Computed values

tetragonal Mg4Ag5Sn (space group P4/mmm, no. 123), (110) facet, t_film = 9.6 Å by r²SCAN => electronic DOS in a window of about ±0.2 eV centered on the Fermi energy 0.311 states/eV per atom
monoclinic In2BiO5 (space group C2/c, no. 15), (100) facet, t_film = 10.3 Å by HSEsol+SOC (remark: doubtful: the cell's symmetry or starting geometry may have kept it from a lower structure) => electronic DOS in a window of about ±0.2 eV centered on the Fermi energy 0.218 states/eV per atom
hexagonal HfAuAl (space group P-6m2, no. 187), (11-20) facet, t_film = 4.4 Å by r²SCAN => electronic DOS in a window of about ±0.2 eV centered on the Fermi energy 0.903 states/eV per atom
AlB2-type tantalum diboride, (10-11) facet, t_film = 12.4 Å by HSE => electronic DOS in a window of about ±0.2 eV centered on the Fermi energy 0.181 states/eV per atom